Computed values

the aqueous conversion of [Zr(C6H10NO4)(OH)(H2O)2] (capped octahedral, singlet, ligand bound by 2 alcohol O, 1 amine N and 1 carboxyl O) to [Zr(C6H10NO4)(OH)(H2O)] (octahedral, singlet, ligand bound by 2 alcohol O, 1 amine N and 1 carboxyl O) (balanced by liquid water; ligand, in any protonation state: bicinate) was studied in ωB97M-V/SMD//B3LYP-D4 with no outer waters (remark: not checked against measurements), where its standard Gibbs free energy change at 25 °C equals 3.3 kJ/mol.
Within r2SCAN-D4/SMD//B3LYP-D4 with no outer waters, the aqueous conversion of [Ti(C4H4O6)(H2O)4]⁺ (octahedral, doublet, ligand bound by 1 alcohol O and 1 carboxyl O, protonated at alcohol O and carboxyl O) to [Ti(C4H5O6)(OH)(H2O)4]⁺ (octahedral, doublet, ligand bound by 1 carboxyl O, protonated at alcohol O ×2 and carboxyl O) (balanced by liquid water; ligand, in any protonation state: L-tartrate) (remark: not checked against measurements) is found to have a standard Gibbs free energy change at 25 °C of 23.3 kJ/mol.
Within r2SCAN-D4/SMD//B3LYP-D4 with no outer waters, the aqueous conversion of [Co(H2PO4)3(H2O)3]⁻ (octahedral, quartet, ligand bound by 3 phosphoryl O, protonated at phosphoryl O ×6) to [Co(H2PO4)3(H2O)2]⁻ (trigonal bipyramidal, quartet, ligand bound by 3 phosphoryl O, protonated at phosphoryl O ×6) (balanced by liquid water; ligand, in any protonation state: phosphate) (remark: not checked against measurements) is found to have a standard Gibbs free energy change at 25 °C of 17.5 kJ/mol.
Within PBE0-D3(BJ)/SMD//B3LYP-D4 with no outer waters, the aqueous conversion of [Ce(C6H5O7)(OH)(H2O)4]⁻ (distorted dodecahedral, doublet, ligand bound by 1 alcohol OH and 2 carboxyl O, protonated at coordinated alcohol O) to [Ce(C6H5O7)(OH)(H2O)2]⁻ (octahedral, doublet, ligand bound by 1 alcohol OH and 2 carboxyl O, protonated at coordinated alcohol O) (balanced by liquid water; ligand, in any protonation state: citrate) (remark: not checked against measurements) is found to have a standard Gibbs free energy change at 25 °C of -6.6 kJ/mol.
the aqueous conversion of [MoO(H2PO4)(OH)2(H2O)2] (distorted octahedral, doublet, ligand bound by 1 phosphoryl O, protonated at phosphoryl O ×2) to [MoO(H2PO4)(OH)2(H2O)] (square pyramidal, doublet, ligand bound by 1 phosphoryl O, protonated at phosphoryl O ×2) (balanced by liquid water; ligand, in any protonation state: phosphate) was studied in LC-ωPBE-D3(BJ)/SMD//B3LYP-D4 with no outer waters (remark: not checked against measurements), where its standard Gibbs free energy change at 25 °C equals 1.6 kJ/mol.
Within PBE0-D3(BJ)/SMD//B3LYP-D4 with no outer waters, the aqueous conversion of [TeO2F2]²⁻ (seesaw, singlet) to [TeOF2(OH)2]²⁻ (square pyramidal, singlet) (balanced by liquid water) (remark: not checked against measurements) is found to have a standard Gibbs free energy change at 25 °C of 24.1 kJ/mol.
the aqueous conversion of [AsO2(H3SiO4)2]⁻ (tetrahedral, singlet, ligand bound by 2 O, protonated at O ×6) to [AsO(H3SiO4)2(OH)2]⁻ (trigonal bipyramidal, singlet, ligand bound by 2 O, protonated at O ×6) (balanced by liquid water; ligand, in any protonation state: silicate) was studied in PBE0-D3(BJ)/SMD//B3LYP-D4 with no outer waters (remark: not checked against measurements), where its standard Gibbs free energy change at 25 °C equals 28.2 kJ/mol.
Within r2SCAN-D4/SMD//B3LYP-D4 with no outer waters, the aqueous conversion of [Hg(NH2OH)(OH)(H2O)2]⁺ (distorted seesaw, singlet, ligand bound by 1 amine N, protonated at O on N) to [Hg(NH2OH)(OH)(H2O)]⁺ (T-shaped, singlet, ligand bound by 1 amine N, protonated at O on N) (balanced by liquid water; ligand, in any protonation state: hydroxylamine) (remark: not checked against measurements) is found to have a standard Gibbs free energy change at 25 °C of -2.5 kJ/mol.
the aqueous conversion of [Fe(C5H11NO2S)(OH)(H2O)4]²⁺ (octahedral, sextet, ligand bound by 1 carboxyl O, protonated at amine N) to [Fe(C5H11NO2S)(OH)(H2O)3]²⁺ (octahedral, sextet, ligand bound by 1 carboxyl O and 1 thioether S, protonated at amine N) (balanced by liquid water; ligand, in any protonation state: L-methioninate) was studied in LC-ωPBE-D3(BJ)/SMD//B3LYP-D4 with no outer waters (remark: not checked against measurements), where its standard Gibbs free energy change at 25 °C equals -7.1 kJ/mol.
the aqueous conversion of [Sn(C2H3O2)2(H2O)2] (distorted seesaw, singlet, ligand bound by 2 carboxyl O) to [Sn(C2H3O2)2] (pyramidal, with the ion at the apex, singlet, ligand bound by 4 carboxyl O) (balanced by liquid water; ligand, in any protonation state: acetate) was studied in PBE0-D3(BJ)/SMD//B3LYP-D4 with no outer waters (remark: not checked against measurements), where its standard Gibbs free energy change at 25 °C equals -13.1 kJ/mol.
the aqueous conversion of [Cu(C6H15NO3)(H2O)]²⁺ (trigonal bipyramidal, doublet, ligand bound by 3 alcohol OH and 1 amine N, protonated at coordinated alcohol O ×3) to [Cu(C6H15NO3)(H2O)2]²⁺ (octahedral, doublet, ligand bound by 3 alcohol OH and 1 amine N, protonated at coordinated alcohol O ×3) (balanced by liquid water; ligand, in any protonation state: triethanolamine) was studied in LC-ωPBE-D3(BJ)/SMD//B3LYP-D4 with no outer waters (remark: not checked against measurements; a structure keeps a stray imaginary mode), where its standard Gibbs free energy change at 25 °C equals 7.1 kJ/mol.
Within LC-ωPBE-D3(BJ)/SMD//B3LYP-D4 with no outer waters, the aqueous conversion of [CuI2(H2O)3] (square pyramidal, doublet) to [CuI2(H2O)4] (octahedral, doublet) (balanced by liquid water) (remark: not checked against measurements) is found to have a standard Gibbs free energy change at 25 °C of 14.9 kJ/mol.